1. EuGe2-type barium disilicide(112̄0), 6.1 Å slab: RPBE+D3 (remark: doubtful: it includes the strain energy of another functional's geometry) surface energy γ 0.56 J/m²
2. rock-salt BaO (space group Fm-3m), (110) surface, 7.8 Å film: MACE-MPA-0 (machine-learned potential) surface energy γ 0.58 J/m²
3. cobalt nickel silicide (Co₃Ni₂Si₁₀) (space group #12), (001) face, 8.1 Å slab: MACE-MPA-0 (machine-learned potential) surface energy γ 1.73 J/m²
4. Pb₂SSe(112̄0) (space group #166), 6.4 Å slab: PBE+rVV10L (remark: doubtful: it includes the strain energy of another functional's geometry) surface energy γ 0.67 J/m²
5. gallium aluminum antimonide (GaAlSb₂) (space group #160), (112̄0) face, 8.7 Å slab: PBEsol surface energy γ 0.59 J/m²
6. hafnium zirconium carbide (HfZrC₂) (space group #166), (101̄0) face, 4.7 Å slab: PET-OMAD-S (machine-learned potential) surface energy γ 3.92 J/m²
7. Al2CTe (space group R3m), (11-20) surface, 9.1 Å film: MACE-MPA-0+D3(BJ) (machine-learned potential) surface energy γ 0.65 J/m²
8. PdCd₃ intermetallic (space group #221), (111) face, 7.2 Å slab: PET-MAD-S 1.6 (machine-learned potential) surface energy γ 0.74 J/m²
9. titanium niobium carbide (TiNbC) (space group #156), (112̄0) face, 6.2 Å slab: PBE surface energy γ 2.76 J/m²
10. rock-salt PbSe (space group Fm-3m), (110) surface, 11.0 Å film: RPBE (remark: doubtful: it includes the strain energy of another functional's geometry) surface energy γ 0.30 J/m²
11. C₂SiW(112̄0) (space group #156), 7.7 Å slab: PET-OMat-S (machine-learned potential) surface energy γ 1.85 J/m²
12. tetragonal zirconia(100), 5.4 Å slab: rigid-ion Morse (force field) (remark: doubtful) surface energy γ 2.53 J/m² [experimental value: ZrO2 (tetragonal, P42/nmc): mean surface energy = 0.9 J/m² (nanostructure, surface enthalpy, nanocrystalline samples, area from XRD crystallite size, oxide melt solution calorimetry)]
13. CoNiCu₂ intermetallic (space group #47), (110) face, 8.1 Å slab: LDA (remark: doubtful: it includes the strain energy of another functional's geometry) surface energy γ 2.14 J/m²
14. vanadium tungsten nitride (VWN₂) (space group #44), (100) face, 5.6 Å slab: vdW-DF-C09 (remark: doubtful: it includes the strain energy of another functional's geometry) surface energy γ 3.38 J/m²
15. titanium niobium nitride (Ti₃Nb₂N₅) (space group #71), (001) face, 22.8 Å slab: PET-OMat-S (machine-learned potential) surface energy γ 2.15 J/m²
16. LaRu2As2 (space group I4/mmm), (100) surface, 6.3 Å film: PET-OMAD-S (machine-learned potential) surface energy γ 1.54 J/m²
17. titanium nickel germanide (TiNiGe) (space group #62), (001) face, 7.1 Å slab: vdW-DF-C09 (remark: doubtful: it includes the strain energy of another functional's geometry) surface energy γ 2.84 J/m²
18. D019 Fe₃Ga(0001), 4.1 Å slab: PBEsol surface energy γ 2.13 J/m²
19. Cd2SeTe (space group P3m1), (11-20) surface, 11.0 Å film: PBEsol (remark: doubtful: it includes the strain energy of another functional's geometry) surface energy γ 0.24 J/m²
20. CdHg2SeTe2 (space group P3m1), (11-20) surface, 4.6 Å film: r2SCAN surface energy γ 0.16 J/m²
21. gallium aluminum antimonide (Ga₂AlSb₃) (space group #156), (112̄0) face, 8.8 Å slab: PET-MAD-S 1.6 (machine-learned potential) surface energy γ 0.60 J/m²
22. cubic indium phosphide(110) (space group #216), 12.5 Å slab: AM05 (remark: doubtful: it includes the strain energy of another functional's geometry) surface energy γ 0.61 J/m² [experimental value: surface energy = 0.86 J/m² ((110) face, fracture surface energy)]
23. lead tin telluride (PbSnTe₂) (space group #166), (112̄0) face, 6.7 Å slab: PBE (remark: doubtful: it includes the strain energy of another functional's geometry) surface energy γ 0.37 J/m²
24. CLaLi₃Se(112̄0) (space group #156), 8.1 Å slab: AM05 (remark: doubtful: it includes the strain energy of another functional's geometry) surface energy γ 0.65 J/m²